Computed values

Q: What does binary-encounter-Bethe (BEB) theory on Hartree-Fock orbitals with an ωB97M-V threshold give for gaseous ZrFCl2 (name: dichlorofluorozirconium) (remark: not checked against measurements; Hartree-Fock's electronic state may differ from DFT's)?
A: The peak value of the total electron ionisation cross-section Q_ion is 10.8 Å² and the electron energy at the ionization cross section maximum is 77 eV.